Calculated properties

IGZO [No. 10], Mg_Zn–Zn_Ga, Ga and Zn ordered in rows, charge 0, spin 1/2, about C1 symmetry, nucleus: O with 1 Mg at 2.00 Å and 3 In at 2.17 to 2.18 Å, 2.85 Å from the atom with the most spin by HSE06 -> principal ¹⁷O hyperfine value (smallest in size) 2.19 MHz, principal ¹⁷O hyperfine value (middle in size) 2.36 MHz, principal ¹⁷O hyperfine value (largest in size) -13.1 MHz, core-polarization part of the isotropic ¹⁷O hyperfine coupling 4.15 MHz